Within r2SCAN, Ag3AsS3Te (space group R3m) is found to have an electron band mass of 0.88 m_e.

Within SevenNet-l3i5 (machine-learned potential), TiNiCo2 (space group P4/mmm, No. 123) (remark: doubtful: it relaxed to a cell whose proportions differ from the given one's by over 8%) is found to have an average volume per atom of 12 Å³ per atom.

Fe2Ni3Ge (space group P-3m1, No. 164) was studied in TM, where its net magnetic moment μ equals 1.0 μB per atom.

ZrMn2Ga3 (space group P4/mmm, No. 123) was studied in MACE-MPA-0 (machine-learned potential) (remark: doubtful: it relaxed to a cell whose proportions differ from the given one's by over 8%), where its Debye temperature ΘD from the average sound velocity equals 263.6 K.

W3VS6Se2 (space group P3m1, No. 156) (at 2 GPa) was studied in rVV10, where its electronic DOS in a window of about ±0.4 eV centered on the Fermi energy equals 0.146 states/eV per atom, its spin polarization near the Fermi level equals -26.52 % and its largest atomic spin magnetic moment equals 0.696 Bohr magnetons.

anatase-type tin dioxide (on the lattice of ZrO2) was studied in r2SCAN+SOC (remark: doubtful), where its harmonic average of the effective mass of holes over crystal directions equals 5.199 m_e.

Within PET-OMat-S (machine-learned potential), Ru2NiSn3 (space group Cmmm, No. 65) is found to have a heat of formation of -0.1 eV/atom.

Within HISS, Mo4AuGeC2 (space group P-6m2, No. 187) (-2.4% uniaxial strain along [11-20]) is found to have an average volume per atom of 13 Å³ per atom.